In6AlAs7 [Cm], -1.6% uniaxial strain along [100] | GGA-PBEsol | volume per atom: 27.2 Å³/atom
Li2CdCoF7 [Ima2] | r²SCAN | highest spin moment of any atom: 3.240 μ_B
Lu2AsPO8 [I-4m2] | GGA-PBEsol | lattice parameter a: 6.843 Å | c: 6.054 Å | volumetric mass density: 6.840 g cm⁻³ | average nearest-neighbour interatomic distance: 1.727 Å | shortest center-to-vertex distance in the Lu coordination polyhedron: 2.181 Å | maximum distance from Lu to its first-shell neighbors: 2.374 Å
CaTi4O8 [R-3m] | GGA-PBE (remark: doubtful) | density of states N(E) averaged over approximately EF ± 0.4 eV: 0.468 states/eV per atom | spin polarization ratio near the Fermi energy: 21.88 %
MoTaN2 [P4/mmm] | GGA-PBE (remark: doubtful) | density of states N(E) averaged over approximately EF ± 0.2 eV: 0.567 states/eV per atom
ZrSiO4 (zirconium orthosilicate) [Imm2] | GGA-PBEsol | volumetric mass density: 2.121 g cm⁻³ | average nearest-neighbour interatomic distance: 1.706 Å | lattice parameter a: 5.872 Å | b lattice parameter: 9.999 Å | c: 9.779 Å | average of the 4 shortest interatomic distances from the Zr site: 1.947 Å; vs observed: ZrSiO4 (zircon, I41/amd): density = 4.68 g/cm³ (298 K, approximate)
V2TaNbS8 [C2/m] | DFT-LDA | volume per atom: 16.9 Å³/atom
HfZrTiO6 [P3m1] | MACE-MPA-0 (machine-learned potential) | lowest zone-center optical phonon frequency (negative if imaginary): -90.11 1/cm